First-principles data

HSE06 hybrid DFT run on Ge on Si's site with added H near the interface of nitrided SiO2 on the polar faces of 4H-SiC, 3.2 Å into the 4H-SiC from interface 1, the Si face, (0001), of 4H-SiC against nitrided SiO2 (remark: one site in one model; not checked against measurements) finished: passivation reaction energy referenced to H2 molecules, with the Fermi level at midgap of 4H-SiC (negative = exothermic) = 1.72 eV
HSE06 hybrid DFT run on a Si vacancy with added 3 H near the interface of Si3N4 on Si(001), 3.8 Å into the Si from interface 1 (remark: one site in one model; the defect moves or rebonds away from this site; includes a wider rearrangement of the stack; the carrier is trapped on other atoms nearby; not checked against measurements) finished: ΔE_rxn for passivation (ref. molecular H2, E_F at Si midgap, neg. = exothermic) = -1.90 eV